First-principles data

orthorhombic Ga1 In3 P6 Sc2 (C222); PET-OMAD-S (machine-learned potential); shear modulus (VRH average): 18.73 GPa; Young's modulus (Voigt–Reuss–Hill average): 51.46 GPa; maximum zone-centre vibrational frequency of the computational cell: 370.2 cm-1; Poisson's ratio (Hill): 0.373; vL (polycrystal): 4.882 km s⁻¹; aggregate shear-wave velocity VS: 2.195 km s⁻¹
triclinic Cd1 Hf4 Pt4 Zn3 (P-1); PET-OMat-S (machine-learned potential); shear modulus (VRH average): 55.48 GPa; Young's modulus (Voigt–Reuss–Hill average): 148.4 GPa; maximum zone-centre vibrational frequency of the computational cell: 212.7 cm-1; mixing energy relative to HfPtZn and HfPtCd in the Cmcm structure: 10.53 meV per atom; Poisson's ratio (Hill): 0.337; vL (polycrystal): 4.013 km s⁻¹
cubic RaTe (radium telluride) (Fm-3m); PBEsol; shear modulus (VRH average): 16.07 GPa; Young's modulus (Voigt–Reuss–Hill average): 40.93 GPa; c11: 73.30 GPa; c12: 8.55 GPa; c44: 9.64 GPa; Poisson's ratio (Hill): 0.274
Ti3NbAl12 (Im-3m); MACE-MPA-0 (machine-learned potential); shear modulus (VRH average): 61.40 GPa; Young's modulus (Voigt–Reuss–Hill average): 157.0 GPa; maximum zone-centre vibrational frequency of the computational cell: 363.3 cm-1; mixing energy relative to TiAl3 and NbAl3 in the Pm-3m structure: -7.213 meV per atom; Poisson's ratio (Hill): 0.279; vL (polycrystal): 7.325 km s⁻¹
hexagonal C2 Hf4 Se1 Sn1 (P-6m2); PET-OMat-S (machine-learned potential); shear modulus (VRH average): 92.62 GPa; Young's modulus (Voigt–Reuss–Hill average): 228.8 GPa; c11: 251.6 GPa; c12: 80.38 GPa; c13: 89.98 GPa; c33: 275.4 GPa
monoclinic GaVO4 (gallium vanadate) (C2/m); PET-MAD-S 1.6+D3(BJ) (machine-learned potential); shear modulus (VRH average): 63.02 GPa; Young's modulus (Voigt–Reuss–Hill average): 166.8 GPa; Poisson's ratio (Hill): 0.323; vL (polycrystal): 7.291 km s⁻¹; aggregate shear-wave velocity VS: 3.727 km s⁻¹; θD from the mean sound velocity: 554.5 K
tetragonal Cr1 Fe2 Rh1 (I4/mmm); PET-OMat-S (machine-learned potential); shear modulus (VRH average): 75.91 GPa; Young's modulus (Voigt–Reuss–Hill average): 194.4 GPa; c11: 207.4 GPa; c12: 136.2 GPa; c13: 111.2 GPa; c33: 199.3 GPa
tetragonal Ga1 In1 Sb2 (I-42d); PBEsol; shear modulus (VRH average): 25.09 GPa; Young's modulus (Voigt–Reuss–Hill average): 63.87 GPa; c11: 70.32 GPa; c12: 35.40 GPa; c13: 35.40 GPa; c33: 68.95 GPa
Hf3Zr2C5 (I4/mmm); SevenNet-0 (machine-learned potential); shear modulus (VRH average): 152.4 GPa; Young's modulus (Voigt–Reuss–Hill average): 380.1 GPa; c11: 442.6 GPa; c12: 199.7 GPa; c13: 109.1 GPa; c33: 533.4 GPa
tetragonal Ag1 Cu1 La1 Y1 (P4mm); SevenNet-l3i5 (machine-learned potential); shear modulus (VRH average): 18.05 GPa; Young's modulus (Voigt–Reuss–Hill average): 49.09 GPa; c11: 74.73 GPa; c12: 44.40 GPa; c13: 50.68 GPa; c33: 88.88 GPa
monoclinic Cu3 Ni8 (C2/m); EAM (force field); shear modulus (VRH average): 73.32 GPa; Young's modulus (Voigt–Reuss–Hill average): 193.1 GPa; Poisson's ratio (Hill): 0.317; vL (polycrystal): 5.569 km s⁻¹; aggregate shear-wave velocity VS: 2.883 km s⁻¹; θD from the mean sound velocity: 428.2 K
rhombohedral As1 Cd4 P2 Rb1 (R-3m); MACE-MPA-0 (machine-learned potential); shear modulus (VRH average): 16.42 GPa; Young's modulus (Voigt–Reuss–Hill average): 42.89 GPa; c11: 70.81 GPa; c12: 34.08 GPa; c13: 21.87 GPa; c33: 46.50 GPa
rhombohedral Nb1 Ta3 V3 (R-3); PET-OMat-S (machine-learned potential); shear modulus (VRH average): 22.83 GPa; Young's modulus (Voigt–Reuss–Hill average): 65.58 GPa; c11: 200.1 GPa; c12: 153.0 GPa; c13: 159.3 GPa; c33: 195.5 GPa
orthorhombic Co5 Ni1 Pt4 (Cmmm); PET-OMat-S (machine-learned potential); shear modulus (VRH average): 98.61 GPa; Young's modulus (Voigt–Reuss–Hill average): 243.8 GPa; maximum zone-centre vibrational frequency of the computational cell: 232.9 cm-1; Poisson's ratio (Hill): 0.236; vL (polycrystal): 4.429 km s⁻¹; aggregate shear-wave velocity VS: 2.603 km s⁻¹
monoclinic Bi2 In2 Sn1 (C2/m); MACE-MPA-0 (machine-learned potential) (remark: doubtful); shear modulus (VRH average): 6.30 GPa; Young's modulus (Voigt–Reuss–Hill average): 17.95 GPa; Poisson's ratio (Hill): 0.424
orthorhombic Fe1 Mn1 Mo2 V4 (Pmm2); r2SCAN; shear modulus (VRH average): 102.9 GPa; Young's modulus (Voigt–Reuss–Hill average): 270.5 GPa; mixing energy relative to V2MoMn and V2MoFe in the Pmma structure: 25.53 meV per atom; Poisson's ratio (Hill): 0.314; vL (polycrystal): 6.848 km s⁻¹; aggregate shear-wave velocity VS: 3.564 km s⁻¹
orthorhombic Ga1 Si2 Y2 (Immm); PET-OMAD-S (machine-learned potential); shear modulus (VRH average): 46.80 GPa; Young's modulus (Voigt–Reuss–Hill average): 117.8 GPa; Poisson's ratio (Hill): 0.258; vL (polycrystal): 5.313 km s⁻¹; aggregate shear-wave velocity VS: 3.033 km s⁻¹; θD from the mean sound velocity: 370.8 K
cubic In1 Pt1 Sr1 (P2_13); PET-OMat-S (machine-learned potential); shear modulus (VRH average): 12.50 GPa; Young's modulus (Voigt–Reuss–Hill average): 34.43 GPa; c11: 63.67 GPa; c12: 38.20 GPa; c44: 12.35 GPa; Poisson's ratio (Hill): 0.377
VRh2Pt (Ama2); PET-OMat-S (machine-learned potential); shear modulus (VRH average): 106.2 GPa; Young's modulus (Voigt–Reuss–Hill average): 277.6 GPa; Poisson's ratio (Hill): 0.308; vL (polycrystal): 5.359 km s⁻¹; aggregate shear-wave velocity VS: 2.824 km s⁻¹; θD from the mean sound velocity: 389.2 K
HgGaTeI (P3m1); MACE-MPA-0+D3(BJ) (machine-learned potential); shear modulus (VRH average): 14.55 GPa; Young's modulus (Voigt–Reuss–Hill average): 37.06 GPa; c11: 56.91 GPa; c12: 17.51 GPa; c13: 14.72 GPa; c33: 41.17 GPa
triclinic Al1 In1 S2 (P-1); r2SCAN; shear modulus (VRH average): 10.32 GPa; Young's modulus (Voigt–Reuss–Hill average): 26.81 GPa; Poisson's ratio (Hill): 0.299; vL (polycrystal): 3.231 km s⁻¹; aggregate shear-wave velocity VS: 1.729 km s⁻¹; θD from the mean sound velocity: 197.2 K
tetragonal Hg4 Mg1 S1 Te4 (I-4m2); PET-OMAD-S (machine-learned potential); shear modulus (VRH average): 10.92 GPa; Young's modulus (Voigt–Reuss–Hill average): 30.15 GPa; c11: 63.78 GPa; c12: 26.46 GPa; c13: 37.08 GPa; c33: 48.84 GPa
ZrTiGe2O8 (I-4); HSE06; shear modulus (VRH average): 79.59 GPa; Young's modulus (Voigt–Reuss–Hill average): 213.6 GPa; mixing energy relative to ZrGeO4 and TiGeO4 in the I41/a structure: 18.82 meV per atom; Poisson's ratio (Hill): 0.342; vL (polycrystal): 7.567 km s⁻¹; aggregate shear-wave velocity VS: 3.712 km s⁻¹
monoclinic Se1 Te3 Zn4 (Cm); PET-OMat-S (machine-learned potential); shear modulus (VRH average): 22.06 GPa; Young's modulus (Voigt–Reuss–Hill average): 56.97 GPa; Poisson's ratio (Hill): 0.291; vL (polycrystal): 3.741 km s⁻¹; aggregate shear-wave velocity VS: 2.031 km s⁻¹; θD from the mean sound velocity: 222.0 K